First-principles data

- Ca1 Ru2 Si4 Sr1 in Pm, No. 6, Sr 3d5/2 core level: HSE06 core-level binding energy referenced to the Fermi level 131.04 eV
- Al1 Ba1 F1 Ge1 in P4/nmm, No. 129, Al 2p3/2 core level: HSE06 core-level binding energy referenced to the Fermi level 73.08 eV
- MoB in I41/amd, B 1s core level: HSE06 core-level binding energy referenced to the Fermi level 188.68 eV
- Ba1 Nb4 O6 in P4/mmm, No. 123, Ba 3d5/2 core level: HSE06 core-level binding energy referenced to the Fermi level 776.38 eV
- Al1 Rh1 Th1 in P6̄2m, No. 189, Rh 3d5/2 core level: HSE06 core-level binding energy referenced to the Fermi level 305.31 eV
- AgPSe in Pnma, Se 3d core level, reference: 2H-NbSe2, in space group 194: r2SCAN core-level binding energy referenced to the Fermi level 54.20 eV, shift in binding energy 1.10 eV, initial-state component of the XPS chemical shift 0.79 eV, screening correction to the initial-state core-level shift 0.31 eV
- Si1 Zr2 in I4/mcm, No. 140, Zr 3d core level, reference: zirconium, in space group 194: r2SCAN core-level binding energy referenced to the Fermi level 178.49 eV, shift in binding energy -0.31 eV, initial-state component of the XPS chemical shift -0.46 eV, screening correction to the initial-state core-level shift 0.15 eV
- Ge1 Ni2 Si1 in P2₁/m, No. 11, Ge 3d core level, reference: germanium, in space group 227: r2SCAN core-level binding energy referenced to the Fermi level 29.05 eV, shift in binding energy -0.31 eV, initial-state component of the XPS chemical shift 0.06 eV, screening correction to the initial-state core-level shift -0.36 eV
- La3 Ni1 in Pnma, No. 62, Ni 2p core level, reference: NiAl, in space group 221: r2SCAN core-level binding energy referenced to the Fermi level 852.61 eV, shift in binding energy -0.19 eV, initial-state component of the XPS chemical shift -0.09 eV, screening correction to the initial-state core-level shift -0.10 eV
- Se2 Zr9 in I4₁/amd, No. 141, Zr 3d core level, reference: zirconium, in space group 194: r2SCAN core-level binding energy referenced to the Fermi level 178.70 eV, shift in binding energy -0.10 eV, initial-state component of the XPS chemical shift -0.08 eV, screening correction to the initial-state core-level shift -0.01 eV
- Hf3 N1 Zn3 in Fd3̄m, No. 227, Zn 2p core level, reference: zinc, in space group 194: r2SCAN core-level binding energy referenced to the Fermi level 1021.38 eV, shift in binding energy -0.42 eV, initial-state component of the XPS chemical shift -0.20 eV, screening correction to the initial-state core-level shift -0.22 eV
- Mg2Pd in Fd-3m, Pd 3d core level, reference: palladium, in space group 225: r2SCAN core-level binding energy referenced to the Fermi level 336.51 eV, shift in binding energy 1.43 eV, initial-state component of the XPS chemical shift 0.56 eV, screening correction to the initial-state core-level shift 0.86 eV
- B2 Pd5 in C2/c, No. 15, B 1s core level, reference: ZrB2, in space group 191: r2SCAN core-level binding energy referenced to the Fermi level 188.52 eV, shift in binding energy 0.62 eV, initial-state component of the XPS chemical shift 1.08 eV, screening correction to the initial-state core-level shift -0.45 eV
- Ba1 Ir2 O6 in P3̄1m, No. 162, Ba 3d core level, reference: barium, in space group 229: r2SCAN core-level binding energy referenced to the Fermi level 779.32 eV, shift in binding energy -1.18 eV, initial-state component of the XPS chemical shift -2.75 eV, screening correction to the initial-state core-level shift 1.57 eV
- C1 Sc3 Sn1 in Pm3̄m, No. 221, C 1s core level: HSE06 core-level binding energy referenced to the Fermi level 281.61 eV
- Fe2MnSi in Fm-3m, Fe 2p core level, reference: LaFePO, in space group 129: r2SCAN core-level binding energy referenced to the Fermi level 706.88 eV, shift in binding energy 0.08 eV, initial-state component of the XPS chemical shift 0.02 eV, screening correction to the initial-state core-level shift 0.06 eV